Computed values

CaLa2Au6 [P6/mmm] by DFT (r2SCAN) → width of hyperbolic range 0.00 eV, mean interband ε2 from 800 to 2500 nm 28
Y3PtGe2 [Pnma] by DFT (r2SCAN) → electrons per atom (filled shells, Ge 4p) 3.2, band centre from the Fermi level (filled shells, Ge 4p) -2.36 eV
BaMg5Sn2 [Immm] by DFT (r2SCAN) → states at the Fermi level 0.23 per eV per atom
Rb2TlCaCl5 [P4/mmm] by r2SCAN+rVV10 → mean electron effective mass 0.70 m_e
RhRuF6 [P312] by DFT (r2SCAN) → electrons per atom (filled shells, Rh 4d) 7.1, band centre from the valence band top (filled shells, Rh 4d) -2.61 eV, electrons per atom (filled shells, Ru 4d) 6.0, band centre from the valence band top (filled shells, Ru 4d) -2.48 eV, electrons per atom (filled shells, F 2p) 5.5, band centre from the valence band top (filled shells, F 2p) -5.62 eV
LaYPtGa [Amm2] by DFT (r2SCAN) → plasma frequency 3.03 eV, rms Fermi velocity 3.75 ×10⁵ m/s, resistivity times mean free path 21.2 ×10⁻¹⁶ Ω m², lowest plasma frequency 2.28 eV, highest plasma frequency 3.75 eV, resistivity times mean free path along best axis 14.9 ×10⁻¹⁶ Ω m²
Mg2CoNi2Zn5 [P4/mbm] by DFT (r2SCAN) → quadrupole coupling size (Co) 33.9 MHz, highest NQR line (Co) 7.22 MHz, field gradient Vzz (Ni) -1.21 ×10²¹ V/m², field gradient's asymmetry (Ni) 0.69, quadrupole coupling size (Ni) 4.73 MHz, highest NQR line (Ni) 2.54 MHz
YZr2Zn9 [R-3m] by DFT (r2SCAN) → states at the Fermi level 0.43 per eV per atom